- SnF<sub>4</sub>(001) slab, reaction Sn* + 4 F* + 2 SiH4(g) → Sn vacancy + SnH2F2(g) + 2 SiH3F(g) at a top Sn atom (originally bonded to 6 F), surface unit cell of 1.65 nm²: ωB97M-V//r2SCAN+rVV10 (remark: r2SCAN+rVV10 missed its lab check on which materials etch) ΔE<sub>rxn</sub> per atom removed (overall reaction) 2.39 eV
- bulk CaO [Fm-3m], etch reaction CaO(s) + 2 HCl(g) + NH3(g) → CaCl2(NH3)(g) + H2O(g): HSE06-D3(BJ)//r2SCAN+rVV10 (remark: only r2SCAN+rVV10 has a lab check's verdict) ΔE<sub>rxn</sub> per atom removed (overall reaction) -0.03 eV
- periodic bulk crystal of MnCl<sub>2</sub> [R-3m], etch reaction MnCl2(s) + 2 H(Me2amd)(g) → Mn(Me2amd)2(g) + 2 HCl(g) (Me2amd = N,N'-dimethylacetamidinate): r2SCAN+rVV10 ΔE<sub>rxn</sub> per atom removed (overall reaction) 3.35 eV
- LaCl<sub>3</sub>(10-10) slab, reaction La* + 3 Cl* + NMe3(g) → La vacancy + LaCl3(NMe3)(g) at a top La atom (originally bonded to 8 Cl), surface unit cell of 1.96 nm²: HSE06-D3(BJ)//r2SCAN+rVV10 (remark: not checked against measurements) ΔE<sub>rxn</sub> per atom removed (overall reaction) 3.62 eV
- periodic bulk crystal of FeF<sub>3</sub> [R-3c], etch reaction FeF3(s) + HCl(g) → FeF2Cl(g) + HF(g): ωB97M-V//r2SCAN+rVV10 (remark: only r2SCAN+rVV10 has a lab check's verdict) ΔE<sub>rxn</sub> per atom removed (overall reaction) 2.70 eV
- BaF<sub>2</sub>(111) slab, reaction Ba* + 2 F* + 2 CH4(g) → Ba vacancy + Ba(CH3)2(g) + 2 HF(g) at a top Ba atom (originally bonded to 7 F), surface unit cell of 1.48 nm²: ωB97M-V//r2SCAN+rVV10 (remark: r2SCAN+rVV10 missed its lab check on which materials etch) ΔE<sub>rxn</sub> per atom removed (overall reaction) 11.95 eV
- CuBr(110) slab, reaction Cu* + Br* + 2 pyridine(g) → Cu vacancy + CuBr(py)2(g) (py = pyridine) at a top Cu atom (originally bonded to 3 Br), surface unit cell of 1.78 nm²: HSE06-D3(BJ)//r2SCAN+rVV10 (remark: not checked against measurements; the whole slab distorted, so it may not be the real surface) ΔE<sub>rxn</sub> per atom removed (overall reaction) 0.83 eV
- periodic bulk crystal of SrF<sub>2</sub> [Fm-3m], etch reaction SrF2(s) + 2 PMe3(g) → SrF2(PMe3)2(g): RPBE//r2SCAN+rVV10 (remark: only r2SCAN+rVV10 has a lab check's verdict) ΔE<sub>rxn</sub> per atom removed (overall reaction) 2.32 eV
- periodic bulk crystal of GaF<sub>3</sub> [R-3c], etch reaction GaF3(s) + H2(g) → GaHF2(g) + HF(g): HSE06-D3(BJ)//r2SCAN+rVV10 (remark: only r2SCAN+rVV10 has a lab check's verdict) ΔE<sub>rxn</sub> per atom removed (overall reaction) 2.72 eV
- (110) ZnF<sub>2</sub> with one additional ZnF<sub>2</sub> unit, reaction Zn* + 2 F* + 2 HBr(g) → ZnBr2(g) + 2 HF(g) at the added Zn atom (originally bonded to 5 F), surface unit cell of 1.65 nm²: rev-vdW-DF2//r2SCAN+rVV10 (remark: r2SCAN+rVV10 missed its lab check on which materials etch) ΔE<sub>rxn</sub> per atom removed (overall reaction) 0.25 eV
- hexacoordinate site on the (100) face of ScF<sub>3</sub>, reaction Sc* + 3 F* + HNMe2(g) → Sc vacancy + ScF2(NMe2)(g) + HF(g) at a top Sc atom (originally bonded to 6 F), surface unit cell of 1.62 nm²: RPBE//r2SCAN+rVV10 (remark: r2SCAN+rVV10 missed its lab check on which materials etch; includes a rearrangement of the surface; the vacancy's form may be peculiar to r2SCAN+rVV10) ΔE<sub>rxn</sub> per atom removed (overall reaction) 5.42 eV
- bixbyite-structure Y<sub>2</sub>O<sub>3</sub>(111) fluorinated to 3.1 F per nm², reaction Y* + 3 F* + 2 Ga(NMe2)3(g) → Y vacancy + YF(NMe2)2(g) + 2 GaF(NMe2)2(g) at a top Y atom (originally bonded to 3 O and 3 F), surface unit cell of 1.94 nm²: rev-vdW-DF2//r2SCAN+rVV10 (remark: r2SCAN+rVV10 missed its lab check on which materials etch) ΔE<sub>rxn</sub> per atom removed (overall reaction) 9.23 eV